Simulation summary

| formula | space group | theory | result |
|---|---|---|---|
| Pd2Ru3Nb3 | Pmmm | r²SCAN | imaginary part of the dielectric constant due to interband transitions at 0.5 eV 86; imaginary part of the dielectric constant due to interband transitions at 0.75 eV 61; imaginary part of the dielectric constant due to interband transitions at 1 eV 48; imaginary part of the dielectric constant due to interband transitions at 1.25 eV 44; imaginary part of the dielectric constant due to interband transitions at 1.5 eV 40; imaginary part of the dielectric constant due to interband transitions at 2 eV 38 |
| Sr2Mg2Zn3 | C2/m | r²SCAN | imaginary part of the dielectric constant due to interband transitions at 0.5 eV 65; imaginary part of the dielectric constant due to interband transitions at 0.75 eV 53; imaginary part of the dielectric constant due to interband transitions at 1 eV 43; imaginary part of the dielectric constant due to interband transitions at 1.25 eV 33; imaginary part of the dielectric constant due to interband transitions at 1.5 eV 27; imaginary part of the dielectric constant due to interband transitions at 2 eV 13 |
| Sc5BSe4 | I4/m | r²SCAN | imaginary part of the dielectric constant due to interband transitions at 3 eV 5.3; imaginary part of the dielectric constant due to interband transitions at 5 eV 7.3 |
| Au3Ag2Ge | P2_1/m | r²SCAN | imaginary part of the dielectric constant due to interband transitions at 3 eV 10; imaginary part of the dielectric constant due to interband transitions at 5 eV 5.1 |
| Ru2CoCr | P4/mmm | r²SCAN | imaginary part of the dielectric constant due to interband transitions at 3 eV 30; imaginary part of the dielectric constant due to interband transitions at 5 eV 6.9 |
| PtY2Si | Amm2 | r²SCAN | imaginary part of the dielectric constant due to interband transitions at 0.5 eV 35; imaginary part of the dielectric constant due to interband transitions at 0.75 eV 37; imaginary part of the dielectric constant due to interband transitions at 1 eV 31; imaginary part of the dielectric constant due to interband transitions at 1.25 eV 24; imaginary part of the dielectric constant due to interband transitions at 1.5 eV 22; imaginary part of the dielectric constant due to interband transitions at 2 eV 19 |
| Ba4O3 | R-3m | r²SCAN+rVV10 | imaginary part of the dielectric constant due to interband transitions at 3 eV 1.0; imaginary part of the dielectric constant due to interband transitions at 5 eV 3.0 |
| Heusler SnAg2Li | Fm-3m | r²SCAN | imaginary part of the dielectric constant due to interband transitions at 3 eV 17; imaginary part of the dielectric constant due to interband transitions at 5 eV 4.4 |
| In3HgNa2 | Pmm2 | r²SCAN | imaginary part of the dielectric constant due to interband transitions at 3 eV 8.0; imaginary part of the dielectric constant due to interband transitions at 5 eV 2.6 |
| Ru2CaGeC | Cmcm | r²SCAN | imaginary part of the dielectric constant due to interband transitions at 0.5 eV 47; imaginary part of the dielectric constant due to interband transitions at 0.75 eV 34; imaginary part of the dielectric constant due to interband transitions at 1 eV 38; imaginary part of the dielectric constant due to interband transitions at 1.25 eV 30; imaginary part of the dielectric constant due to interband transitions at 1.5 eV 20; imaginary part of the dielectric constant due to interband transitions at 2 eV 13 |
| Y4Pd12Cu | Im-3m | r²SCAN | imaginary part of the dielectric constant due to interband transitions at 0.5 eV 15; imaginary part of the dielectric constant due to interband transitions at 0.75 eV 9.1; imaginary part of the dielectric constant due to interband transitions at 1 eV 8.3; imaginary part of the dielectric constant due to interband transitions at 1.25 eV 13; imaginary part of the dielectric constant due to interband transitions at 1.5 eV 23; imaginary part of the dielectric constant due to interband transitions at 2 eV 24 |
| NiBiSe | P2_13 | r²SCAN | imaginary part of the dielectric constant due to interband transitions at 3 eV 17; imaginary part of the dielectric constant due to interband transitions at 5 eV 7.6 |
| MnPtCuGa | F-43m | r²SCAN | imaginary part of the dielectric constant due to interband transitions at 3 eV 11; imaginary part of the dielectric constant due to interband transitions at 5 eV 9.7 |
| Nb5Ta7 | Cmmm | r²SCAN | imaginary part of the dielectric constant due to interband transitions at 0.5 eV 37; imaginary part of the dielectric constant due to interband transitions at 0.75 eV 12; imaginary part of the dielectric constant due to interband transitions at 1 eV 8.7; imaginary part of the dielectric constant due to interband transitions at 1.25 eV 9.5; imaginary part of the dielectric constant due to interband transitions at 1.5 eV 9.4; imaginary part of the dielectric constant due to interband transitions at 2 eV 9.3 |
| Ga2Ni4Sc3 | C2/m | r²SCAN | imaginary part of the dielectric constant due to interband transitions at 3 eV 13; imaginary part of the dielectric constant due to interband transitions at 5 eV 7.1 |
| InHoTe2 | R-3m | r²SCAN+rVV10 | imaginary part of the dielectric constant due to interband transitions at 0.5 eV 0.00; imaginary part of the dielectric constant due to interband transitions at 0.75 eV 0.01; imaginary part of the dielectric constant due to interband transitions at 1 eV 0.00; imaginary part of the dielectric constant due to interband transitions at 1.25 eV 0.04; imaginary part of the dielectric constant due to interband transitions at 1.5 eV 0.20; imaginary part of the dielectric constant due to interband transitions at 2 eV 2.4 |
| InPd7P2Te2 | I4/mmm | r²SCAN | imaginary part of the dielectric constant due to interband transitions at 3 eV 8.4; imaginary part of the dielectric constant due to interband transitions at 5 eV 4.6 |
| ZnPdZr6 | Pm-3 | r²SCAN | imaginary part of the dielectric constant due to interband transitions at 3 eV 10; imaginary part of the dielectric constant due to interband transitions at 5 eV 7.6 |
| Cu3Ir2Sc4 | P-3m1 | r²SCAN | imaginary part of the dielectric constant due to interband transitions at 0.5 eV 89; imaginary part of the dielectric constant due to interband transitions at 0.75 eV 56; imaginary part of the dielectric constant due to interband transitions at 1 eV 38; imaginary part of the dielectric constant due to interband transitions at 1.25 eV 33; imaginary part of the dielectric constant due to interband transitions at 1.5 eV 23; imaginary part of the dielectric constant due to interband transitions at 2 eV 17 |
| GaRu5V4 | P4/mmm | r²SCAN | imaginary part of the dielectric constant due to interband transitions at 0.5 eV 73; imaginary part of the dielectric constant due to interband transitions at 0.75 eV 44; imaginary part of the dielectric constant due to interband transitions at 1 eV 30; imaginary part of the dielectric constant due to interband transitions at 1.25 eV 29; imaginary part of the dielectric constant due to interband transitions at 1.5 eV 39; imaginary part of the dielectric constant due to interband transitions at 2 eV 38 |
| AlRu4Mn3 | Pmmm | r²SCAN | imaginary part of the dielectric constant due to interband transitions at 0.5 eV 66; imaginary part of the dielectric constant due to interband transitions at 0.75 eV 74; imaginary part of the dielectric constant due to interband transitions at 1 eV 54; imaginary part of the dielectric constant due to interband transitions at 1.25 eV 40; imaginary part of the dielectric constant due to interband transitions at 1.5 eV 32; imaginary part of the dielectric constant due to interband transitions at 2 eV 25 |
| AgRu2La5 | I4/mcm | r²SCAN | imaginary part of the dielectric constant due to interband transitions at 0.5 eV 98; imaginary part of the dielectric constant due to interband transitions at 0.75 eV 62; imaginary part of the dielectric constant due to interband transitions at 1 eV 46; imaginary part of the dielectric constant due to interband transitions at 1.25 eV 35; imaginary part of the dielectric constant due to interband transitions at 1.5 eV 29; imaginary part of the dielectric constant due to interband transitions at 2 eV 22 |
| GaPtRhZr | I-4m2 | r²SCAN | imaginary part of the dielectric constant due to interband transitions at 0.5 eV 52; imaginary part of the dielectric constant due to interband transitions at 0.75 eV 32; imaginary part of the dielectric constant due to interband transitions at 1 eV 24; imaginary part of the dielectric constant due to interband transitions at 1.25 eV 25; imaginary part of the dielectric constant due to interband transitions at 1.5 eV 23; imaginary part of the dielectric constant due to interband transitions at 2 eV 27 |
| In3Pt2Mg | Pmc2_1 | r²SCAN | imaginary part of the dielectric constant due to interband transitions at 3 eV 13; imaginary part of the dielectric constant due to interband transitions at 5 eV 5.5 |
| Ru4TaHf5 | P4/mmm | r²SCAN | imaginary part of the dielectric constant due to interband transitions at 3 eV 16; imaginary part of the dielectric constant due to interband transitions at 5 eV 13 |
| Ga4Mg8Ca | I4/mmm | r²SCAN | imaginary part of the dielectric constant due to interband transitions at 3 eV 9.0; imaginary part of the dielectric constant due to interband transitions at 5 eV 2.2 |
| AuCa2Sb | P4/mmm | r²SCAN+rVV10 | imaginary part of the dielectric constant due to interband transitions at 3 eV 6.4; imaginary part of the dielectric constant due to interband transitions at 5 eV 6.6 |
| ordered LaAu2Ga1.5Al0.5 | P-4m2 | r²SCAN | imaginary part of the dielectric constant due to interband transitions at 0.5 eV 68; imaginary part of the dielectric constant due to interband transitions at 0.75 eV 33; imaginary part of the dielectric constant due to interband transitions at 1 eV 27; imaginary part of the dielectric constant due to interband transitions at 1.25 eV 22; imaginary part of the dielectric constant due to interband transitions at 1.5 eV 17; imaginary part of the dielectric constant due to interband transitions at 2 eV 17 |
| PdIr2Ti3 | P4/mmm | r²SCAN | imaginary part of the dielectric constant due to interband transitions at 0.5 eV 57; imaginary part of the dielectric constant due to interband transitions at 0.75 eV 61; imaginary part of the dielectric constant due to interband transitions at 1 eV 41; imaginary part of the dielectric constant due to interband transitions at 1.25 eV 31; imaginary part of the dielectric constant due to interband transitions at 1.5 eV 23; imaginary part of the dielectric constant due to interband transitions at 2 eV 20 |
| Ga3ZnTi2 | Cmmm | r²SCAN | imaginary part of the dielectric constant due to interband transitions at 0.5 eV 30; imaginary part of the dielectric constant due to interband transitions at 0.75 eV 24; imaginary part of the dielectric constant due to interband transitions at 1 eV 25; imaginary part of the dielectric constant due to interband transitions at 1.25 eV 27; imaginary part of the dielectric constant due to interband transitions at 1.5 eV 21; imaginary part of the dielectric constant due to interband transitions at 2 eV 20 |
| Ga3PdNb12 | Pmmm | r²SCAN | imaginary part of the dielectric constant due to interband transitions at 3 eV 20; imaginary part of the dielectric constant due to interband transitions at 5 eV 11 |
| Sc2ZrInO | P4/mmm | r²SCAN | imaginary part of the dielectric constant due to interband transitions at 3 eV 11; imaginary part of the dielectric constant due to interband transitions at 5 eV 6.2 |